crystal, symmetry, system, method, calculated maximum bandgap in the neighbourhood of the Fermi energy [eV], calculated E_LUMO − E_HOMO [eV], experiment
monoclinic In2Ge2O7, -, "P_In defect, 1 in every 6 substituted", LDA, 1.317, 1.317, undoped In2Ge2O7 (C2/m): band gap 4.43 eV
GeSiN2O, #7, "F_O defect (next to 1 Ge and 1 Si), 1 in every 8 substituted", vdW-DF-cx, 1.401, 0.361, -